At the PBEsol + non-self-consistent spin-orbit coupling on rescaled r2SCAN geometries level, a free-standing 0.59 nm thick (001) film of TaAs in I41md (4 atomic layers, unlike faces with the top one Ta-terminated, with 8.4 H atoms/nm² adsorbed in an ordered layer on the top face, 300 K, current along the less conductive in-plane <100> axis) (remark: not checked against measurements; functionals differ widely on its moments; run without spin, though it may be magnetic) shows a width-normalised Sharvin conductance G_Sh/W of 3.38 G₀/nm, a specific ballistic conductance G_b/A of 0.450 ×10¹⁵ S/m², a per-area ballistic conductance ratio (G/A)/(G/A)_bulk of 13.6 and a conductivity normalised by its bulk value at the same constant τ of 8.51.
According to r2SCAN, a free-standing 1.17 nm thick (110) film of Nb in Im-3m (5 atomic layers, with 6.4 H atoms/nm² adsorbed in an ordered layer on the top face, 300 K, current along [001]) (remark: not checked against measurements) has a width-normalized ballistic conductance at ΔE_F = -0.2 eV of 24.2 G₀/nm, a width-normalized ballistic conductance at ΔE_F = -0.1 eV of 22.7 G₀/nm, a width-normalized ballistic conductance at ΔE_F = +0.1 eV of 21.3 G₀/nm and a width-normalized ballistic conductance at ΔE_F = +0.2 eV of 20.5 G₀/nm.
According to PBEsol on rescaled r2SCAN geometries, a free-standing 3.02 nm thick (0001) film of MoP (molybdenum phosphide) in P-6m2, #187 (conduction along [11-20] at 300 K, ordered array of 5.5 hydrogen adatoms per nm² on the upper face of 19 atomic layers ending in molybdenum on both sides) (remark: not checked against measurements) has a width-normalised Sharvin conductance G_Sh/W of 21.4 G₀/nm, a specific ballistic conductance G_b/A of 0.553 ×10¹⁵ S/m², a per-area ballistic conductance ratio (G/A)/(G/A)_bulk of 0.881, a conductivity normalised by its bulk value at the same constant τ of 0.567 and a G_bal/G_bal,clean along the same crystal direction of 0.891.
According to PBEsol on rescaled r2SCAN geometries, a free-standing 1.04 nm thick (0001) film of Pt-Al compound Pt2Al3 in P-3m1, #164 (atomic layers: 10, termination: Al on Pt (both faces), unrelaxed first interlayer spacing: 0.97 Å, temperature: 300 K, current direction: [11-20]) (remark: not checked against measurements) has a width-normalized ballistic conductance at ΔE_F = -0.2 eV of 7.12 G₀/nm, a width-normalized ballistic conductance at ΔE_F = -0.1 eV of 6.68 G₀/nm, a width-normalized ballistic conductance at ΔE_F = +0.1 eV of 5.59 G₀/nm and a width-normalized ballistic conductance at ΔE_F = +0.2 eV of 5.35 G₀/nm.
According to RPBE on rescaled r2SCAN geometries, a free-standing 0.68 nm thick (112) film of NbAs (niobium arsenide) in I41md, #109 (6-atomic-layer slab with inequivalent surfaces, ordered F overlayer adsorbed on the Nb-terminated top at a coverage of 3.2 atoms nm⁻², current in the [11-1] direction at 300 K) (remark: not checked against measurements; functionals differ widely on its moments; very sensitive to the Fermi level) has a width-normalized ballistic conductance at ΔE_F = -0.2 eV of 1.43 G₀/nm, a width-normalized ballistic conductance at ΔE_F = -0.1 eV of 1.17 G₀/nm, a width-normalized ballistic conductance at ΔE_F = +0.1 eV of 1.76 G₀/nm and a width-normalized ballistic conductance at ΔE_F = +0.2 eV of 2.39 G₀/nm.
According to PBEsol on rescaled r2SCAN geometries, a free-standing 0.94 nm thick (112) film of Al-Hf compound Al3Hf in I4/mmm, #139 (D022 structure, 4 atomic planes, 300 K, transport direction [11-1]) (remark: not checked against measurements) has a width-normalized ballistic conductance at ΔE_F = -0.2 eV of 4.55 G₀/nm, a width-normalized ballistic conductance at ΔE_F = -0.1 eV of 5.94 G₀/nm, a width-normalized ballistic conductance at ΔE_F = +0.1 eV of 4.44 G₀/nm and a width-normalized ballistic conductance at ΔE_F = +0.2 eV of 4.21 G₀/nm.
At the PBEsol level, a free-standing 1.13 nm thick (111) film of Pt in Fm-3m, #225 (5 atomic planes, ordered array of 7.5 N adatoms per nm² on the upper surface, at 300 K, current flow in the [1-21] direction) (remark: not checked against measurements; the adsorbed layer is unstable against desorbing as molecules) shows a width-normalized ballistic conductance at ΔE_F = -0.2 eV of 19.3 G₀/nm, a width-normalized ballistic conductance at ΔE_F = -0.1 eV of 19.8 G₀/nm, a width-normalized ballistic conductance at ΔE_F = +0.1 eV of 16.4 G₀/nm and a width-normalized ballistic conductance at ΔE_F = +0.2 eV of 14.6 G₀/nm.
According to r2SCAN, a free-standing 3.05 nm thick (10-10) film of TaN (tantalum nitride) in P-6m2, #187 (thickness: 24 atomic layers, surfaces: nonequivalent, top termination: Ta, temperature: 300 K, current direction: [0001]) (remark: not checked against measurements) has a width-normalized ballistic conductance at ΔE_F = -0.2 eV of 11.2 G₀/nm, a width-normalized ballistic conductance at ΔE_F = -0.1 eV of 8.87 G₀/nm, a width-normalized ballistic conductance at ΔE_F = +0.1 eV of 5.76 G₀/nm and a width-normalized ballistic conductance at ΔE_F = +0.2 eV of 4.97 G₀/nm.
According to RPBE on rescaled r2SCAN geometries, a free-standing 0.83 nm thick (101) film of Al3Zr in I4/mmm (D023 structure, 17 atomic layers, both faces Al-terminated and cut 0.49 Å above the next Al layer, 300 K, current along [1-1-1]) (remark: not checked against measurements) has a width-normalized ballistic conductance at ΔE_F = -0.2 eV of 3.77 G₀/nm, a width-normalized ballistic conductance at ΔE_F = -0.1 eV of 3.36 G₀/nm, a width-normalized ballistic conductance at ΔE_F = +0.1 eV of 3.42 G₀/nm and a width-normalized ballistic conductance at ΔE_F = +0.2 eV of 3.75 G₀/nm.
At the PBEsol on rescaled r2SCAN geometries level, a free-standing 3.11 nm thick (10-10) film of Re in P63/mmc, #194 (26 atomic layers thick, both Re surface layers 0.80 Å above the subsurface layer as cut, current in the [0001] direction at 300 K) (remark: not checked against measurements) shows a width-normalized ballistic conductance at ΔE_F = -0.2 eV of 47.5 G₀/nm, a width-normalized ballistic conductance at ΔE_F = -0.1 eV of 44.8 G₀/nm, a width-normalized ballistic conductance at ΔE_F = +0.1 eV of 45.0 G₀/nm and a width-normalized ballistic conductance at ΔE_F = +0.2 eV of 44.9 G₀/nm.
According to RPBE on rescaled r2SCAN geometries, a free-standing 3.1 nm thick (111) film of TiSi2 (titanium silicide) in Fddd, #70 (a < b < c setting, 50 atomic planes, Si-terminated top and bottom, as-cut spacing of 0.28 Å to the next Si plane, 300 K, I ∥ [1-10]) (remark: not checked against measurements; partly reconstructed from the ideal cut) has a width-normalized ballistic conductance at ΔE_F = -0.2 eV of 21.0 G₀/nm, a width-normalized ballistic conductance at ΔE_F = -0.1 eV of 19.9 G₀/nm, a width-normalized ballistic conductance at ΔE_F = +0.1 eV of 16.2 G₀/nm and a width-normalized ballistic conductance at ΔE_F = +0.2 eV of 13.7 G₀/nm.
At the PBEsol on rescaled r2SCAN geometries level, a free-standing 2.94 nm thick (110) film of MoSi2 in I4/mmm (13 atomic layers, with 5.6 N atoms/nm² adsorbed in an ordered layer on the top face, 300 K, current along [1-1-1]) (remark: not checked against measurements) shows a width-normalized ballistic conductance at ΔE_F = -0.2 eV of 6.01 G₀/nm, a width-normalized ballistic conductance at ΔE_F = -0.1 eV of 6.01 G₀/nm, a width-normalized ballistic conductance at ΔE_F = +0.1 eV of 8.28 G₀/nm and a width-normalized ballistic conductance at ΔE_F = +0.2 eV of 8.61 G₀/nm.
According to PBEsol on rescaled r2SCAN geometries, a free-standing 0.43 nm thick (11-20) film of Al-Ir compound Al3Ir in P63/mmc, #194 (2 atomic layers thick, [1-100] transport direction, T = 300 K) (remark: not checked against measurements) has a width-normalized ballistic conductance at ΔE_F = -0.2 eV of 2.70 G₀/nm, a width-normalized ballistic conductance at ΔE_F = -0.1 eV of 2.29 G₀/nm, a width-normalized ballistic conductance at ΔE_F = +0.1 eV of 3.85 G₀/nm and a width-normalized ballistic conductance at ΔE_F = +0.2 eV of 3.50 G₀/nm.
At the RPBE on rescaled PBEsol geometries level, a free-standing 1.19 nm thick (0001) film of Co in P63/mmc, #194 (6 atomic planes, ordered array of 9.6 N adatoms per nm² on the upper surface, at 300 K, current flow in the [11-20] direction) (remark: not checked against measurements) shows a width-normalized ballistic conductance at ΔE_F = -0.2 eV of 13.6 G₀/nm, a width-normalized ballistic conductance at ΔE_F = -0.1 eV of 13.6 G₀/nm, a width-normalized ballistic conductance at ΔE_F = +0.1 eV of 13.5 G₀/nm and a width-normalized ballistic conductance at ΔE_F = +0.2 eV of 13.8 G₀/nm.
At the r2SCAN level, a free-standing 2.45 nm thick (0001) film of Ta2N (tantalum nitride) in P-3m1, #164 (atomic layers: 15, termination: Ta on N (both faces), unrelaxed first interlayer spacing: 1.26 Å, temperature: 300 K, current direction: [11-20]) (remark: not checked against measurements) shows a width-normalised Sharvin conductance G_Sh/W of 17.0 G₀/nm, a specific ballistic conductance G_b/A of 0.539 ×10¹⁵ S/m², a per-area ballistic conductance ratio (G/A)/(G/A)_bulk of 0.766 and a conductivity normalised by its bulk value at the same constant τ of 0.598.
According to r2SCAN, a free-standing 1.83 nm thick (110) film of Ti-Al compound TiAl in P4/mmm, #123 (indices referred to the 4-atom cell, 13 layers, both surfaces Al-terminated, 300 K, current along [1-10]) (remark: not checked against measurements; magnetic here, unlike the bulk, perhaps spuriously; functionals differ widely on its moments) has a width-normalised Sharvin conductance G_Sh/W of 13.6 G₀/nm, a specific ballistic conductance G_b/A of 0.575 ×10¹⁵ S/m², a per-area ballistic conductance ratio (G/A)/(G/A)_bulk of 0.684, a conductivity normalised by its bulk value at the same constant τ of 0.645 and a majority-spin fraction of the ballistic conductance of 52 %.